When a neutral Tl-site vacancy (VTl) in rhombohedral zinc thallium gallium oxide (ZnTlGaO4) [R3m, No. 160] (28-atom cell) is calculated with PBEsol, the average outward displacement of the defect's nearest neighbors is 0.164 Å and the maximum host-atom displacement Δr_max is 0.214 Å. When monoclinic NbTa3N4O4 [Cm, No. 8] is calculated with PBE, the mean interatomic distance between tantalum and its 6 nearest neighbouring atoms is 2.075 Å and the mean interatomic distance between niobium and its 6 nearest neighbouring atoms is 2.060 Å.